Calculated properties

With DD-RSH-CAM, we obtain for the Bᵢ defect in zinc-blende aluminum phosphide (#216) (remark: a lower state may be missing; a charge may not be stable; this method missed its lab check) a transition level above valence band (+3/+2) of 0.63 eV, a transition level below conduction band (+3/+2) of 1.86 eV, a transition level above valence band (+2/+1) of 0.70 eV and a transition level below conduction band (+2/+1) of 1.79 eV. With DD-RSH-CAM, we obtain for the Y_B defect in zinc-blende boron nitride (remark: not converged with the cell's size) a transition level above valence band (+1/0) of 0.72 eV and a transition level below conduction band (+1/0) of 5.82 eV. With rev-vdW-DF2, we obtain for La substitutional at the W site of freestanding single-layer 2H-WSe₂ (remark: such values missed their lab check) a transition level above valence band (+1/0) of -0.20 eV, a transition level below conduction band (+1/0) of 1.80 eV, a transition level relative to the vacuum level (+1/0) of -5.52 eV, a transition level above valence band (0/-1) of 0.69 eV, a transition level below conduction band (0/-1) of 0.91 eV and a transition level relative to the vacuum level (0/-1) of -4.63 eV. Calculations on V_S in free-standing monolayer 1T-SnS₂ with DFT-HSE06 (remark: such values missed their lab check) yield a transition level above valence band (0/-1) of 2.64 eV, a transition level below conduction band (0/-1) of -0.11 eV, a transition level relative to the vacuum level (0/-1) of -4.81 eV, a transition level above valence band (-1/-2) of 2.99 eV, a transition level below conduction band (-1/-2) of -0.47 eV and a transition level relative to the vacuum level (-1/-2) of -4.45 eV.